rev-vdW-DF2//r²SCAN+rVV10 predicts that SF6 adsorbed on Si(100)-(2×1), with one OH and one H on each dimer, and every OH on the same side of the row (coverage 0.85 per nm², reacted: split into SF4 (unbound) and 2 × F (on Si), 2 S-F bonds opened) (remark: not checked against measurements; other products may be lower) has an energy of reactive adsorption from the gas phase, negative for exothermic adsorption of -4.10 eV.

RPBE on r²SCAN geometries predicts that Co diffusion via vacancies in NiSi [Pnma] (on Si's site, paired with a vacancy of Si, axes b < a < c) (remark: not checked against measurements) has an impurity–vacancy binding energy (positive if attractive) of -0.20 eV.

optB88-vdW//r²SCAN+rVV10 gives the reaction C2H3O2* + H2 → AcOH + H* at a full inhibitor layer of acetic acid (bound by AcOH + OH* → C2H3O2* + H2O; 5.6 per nm²) on Cu₂O(100) with a bridging OH density of 5.6 nm⁻², as a model of the native oxide on Cu (1.43 nm² cell) (remark: r2SCAN+rVV10 missed its lab check on layers' densities and losses; the gaseous product is hardly bound there; the reference surface relaxed to a lower form) a final-state energy with products adsorbed, relative to reactants at infinite separation of 0.71 eV.

harmonic transition-state theory on r²SCAN+rVV10//rev-vdW-DF2 gives the reaction Ni(tmeda)Cl2* + SiI3* → Ni(tmeda)Cl* + SiClI3* on Ni-terminated δ-Ni2Si(100) (axes b < a < c) (tmeda: tetramethylethylenediamine) (remark: the same calculation in rev-vdW-DF2 missed its lab check on barriers; close to its periodic image, so may depend on the cell's size; only an estimate, as no saddle converged; further bonds break past the saddle) a log10 of the forward rate coefficient in s⁻¹ per surface site at 200 °C, for unit coverages of the reactants of 1.2, a log10 of the forward rate coefficient in s⁻¹ per surface site at 300 °C, for unit coverages of the reactants of 3.4, a log10 of the forward rate coefficient in s⁻¹ per surface site at 400 °C, for unit coverages of the reactants of 4.9 and a log10(k_rev/s⁻¹) at 300 °C, per site at unit coverages of 4.2.

transition-state theory on HSE06-D3(BJ)//r²SCAN+rVV10 predicts that the reaction O-H* + (O)2SiH(NMe2)* → (O)3SiH* + HNMe2 (later ligand exchange; following O-H* + SiH(NMe2)3 → O-SiH(NMe2)2* + HNMe2 and then O-H* + O-SiH(NMe2)2* → (O)2SiH(NMe2)* + HNMe2; the grafted Si is bonded to two O of the surface) on amorphous SiO₂ with a surface OH concentration of 4.1 per nm² (1.45 nm² cell) (remark: r2SCAN+rVV10 missed its lab check on barriers; may be largely strain; one patch of a glass that a learned potential made; the products lie above the transition state) has a log10 of the rate coefficient for crossing the barrier, in s⁻¹, at 100 °C of 3.0, a log10 of the rate coefficient for crossing the barrier, in s⁻¹, at 200 °C of 4.9, a log10 of the rate coefficient for crossing the barrier, in s⁻¹, at 300 °C of 6.1 and a log10 of the rate coefficient for crossing the barrier, in s⁻¹, at 400 °C of 6.9.

optB88-vdW//r²SCAN+rVV10 predicts that the reaction FC6H4NH2 → C6H5FN* + H* (by N-H scission, opening one of the surface's Si-N bonds) on amorphous Si3N4 with 4.3 NH2 and 4.3 NH per nm² (1.16 nm² cell) (remark: not checked against measurements; its edge-sharing tetrahedra may be unusually reactive; one patch of a glass that a learned potential made; the slab has a lower form) has a final-state energy with products adsorbed, relative to reactants at infinite separation of -0.82 eV.

r²SCAN + SOC + Boltzmann transport with a constant relaxation time gives YCoGa₅ [P4/mmm] (r2SCAN structure) (remark: the same calculation in r2SCAN missed its lab check on Hall coefficients for a constant mean free path; the mean Hall coefficient's sign depends on the scattering that is assumed) an ordinary Hall coefficient R0 at 295 K in a weak field parallel to a (negative for electron-like carriers) of 0.591 ×10⁻¹⁰ m³/C, a 295 K low-field ordinary Hall coefficient (B along c, electrons negative, holes positive) of -2.46 ×10⁻¹⁰ m³/C and an ordinary Hall effect (OHE) coefficient averaged over orientations at 295 K (weak field, negative for electrons) of -0.426 ×10⁻¹⁰ m³/C.

HSE06 on r²SCAN geometries predicts that an O atom (neighbours Zn at 2.00 Å (which has 5 O), Zn at 2.03 Å (4 O), Zn at 2.03 Å (5 O), In at 2.11 Å (5 O); 2.57 Å from the defect) at interstitial H (charge 0; as H on metal; nearest metals Zn at 1.7 Å, Zn at 2.1 Å, Zn at 2.5 Å, Zn at 2.8 Å and Zn at 3.1 Å) in a-In-Zn-O (cation ratio In:Zn = 1:3) (remark: a learned potential made the glass; the structure isn't a minimum in HSE06; this form is never the stable one in HSE06) has a contact hyperfine parameter for O-17 of -26.2 MHz, a principal ¹⁷O hyperfine coupling constant of smallest magnitude of -8.5 MHz, a principal ¹⁷O hyperfine coupling constant of intermediate magnitude of -8.5 MHz and a largest-magnitude ¹⁷O A-tensor principal component of -61.7 MHz.